Computed values

- Ti$_5$V$_3$C$_4$ [No. 8], neutral C vacancy defect (site 1 of 4), 36-atom host supercell, chemical potentials taken from the elemental phases: DFT (PBEsol) defect formation energy 2.63 eV
- Na3LuCl6 [R-3], neutral Lu-on-Na antisite (site 1 of 2), 30-atom cell, from the pure elements: optPBE-vdW (remark: doubtful: it includes the strain energy of another functional's geometry) defect formation energy 3.69 eV
- CaPt$_3$B [No. 162], neutral Pt vacancy defect, 30-atom host supercell, chemical potentials taken from the elemental phases: r2SCAN meta-GGA defect formation energy 2.30 eV
- Ba$_8$Pt$_2$Pd$_3$ [No. 12], neutral Pd on the Pt site, 26-atom host supercell, chemical potentials taken from the elemental phases: DFT (PBEsol) defect formation energy 0.55 eV